DFT results

compound	symmetry	case	functional	remark	result	observed
corundum-type In2O3	R-3c, #167	(0001) surface plane, t_film = 9.7 Å	HSE	-	ionization potential 7.50 eV	In2O3 (Ia-3): ionisation energy 8.15 eV
trigonal MoSSe	P-3m1, #164	nanosheet, number of layers: 1	r2SCAN+rVV10	doubtful	conduction band minimum below the vacuum level 4.43 eV	-
alpha-cristobalite SiO2	P41212, #92	(001) surface plane, t_film = 5.2 Å	DFT-LDA	-	avg. NN distance r_NN 1.561 Å; slab thickness d between the centres of the outermost atoms 3.652 Å; minimum nearest-neighbour distance 1.515 Å	-
orthorhombic ordered Ga0.5Al0.5Sb	Pmc21, #26	(010) surface plane, t_film = 22.7 Å	GGA-PBE	-	ionization potential 4.58 eV	-
1T-PtSe2	P-3m1, #164	-	SevenNet-l3i5 (machine-learned potential)	doubtful: it includes the strain energy of another functional's geometry	E_f -0.36 eV atom⁻¹	-
orthorhombic ordered Zr0.25Hf0.75O2	Cmmm, #65	(100) surface plane, t_film = 6.8 Å	r²SCAN	-	ionization potential 7.74 eV	-
cubic MgCdGa4O8	F-43m, #216	neutral O vacancy (next to 1 Cd and 3 Ga), supercell size: 28 atoms	GGA-PBE	-	average outward movement of the atoms coordinating the defect site -0.124 Å; maximum host-atom displacement 0.598 Å	-
monoclinic NbMoS4	Cm, #8	Te on the S site (site 3 of 4), 1 in every 24 substituted	rVV10	-	density of states within about 0.4 eV of the Fermi energy 0.550 states/eV per atom	-
Ga6Te2SeS3	-	nanosheet	GGA-PBE	-	avg. NN distance r_NN 2.478 Å; thickness between the outermost atoms 4.890 Å; unit cell dimension a 6.650 Å; average distance from Se to its 3 nearest neighbors 2.465 Å; average distance from Te to its 3 nearest neighbors 2.645 Å	-
SnO2	P3221	-	r²SCAN	-	unit cell dimension a 5.271 Å; lattice constant c 6.246 Å; density ρ 4.996 g/cm³; avg. NN distance r_NN 1.946 Å; minimum nearest-neighbour distance 1.946 Å	SnO2 (cassiterite, P42/mnm): density 7 g/cm³ (synthetic)
Pd	-	substitutional Pt impurity, 1 in every 27 substituted	PET-OMat-S (machine-learned potential)	-	substitution energy E_sub -0.13 eV	-
tetragonal ZrO2	-	-	DFT-LDA	-	calculated smallest direct gap 4.074 eV	ZrO2 (tetragonal, P42/nmc): smallest direct gap 5.87 eV (film, nanostructure, 5 nm layers in Al2O3 nanolaminate, Al2O3 absorption subtracted, optical transmission and reflection)
orthorhombic Sc2InGaAl2N6	Amm2, #38	-	DFT-LDA	doubtful: it includes the strain energy of another functional's geometry	mixing energy relative to ScInAlN3 and ScGaAlN3 in the I4mm structure 16.08 meV/atom	-
tetragonal LuNi2B2C	I4/mmm, #139	(100) surface plane, t_film = 3.5 Å	r²SCAN	-	density of states within about 0.2 eV of the Fermi energy 0.510 states/eV per atom	-
GaAl5N6	Cm	neutral Ga-on-Al antisite (site 3 of 5), 36-atom cell, from the pure elements	GGA-PBE	-	energy of formation 1.89 eV	-
monoclinic Ga6As5Bi	Cm, #8	Si on the Ga site (site 2 of 6), 1 in every 18 substituted	GGA-PBE	-	calculated electronic gap between occupied and empty levels 0.000 eV	-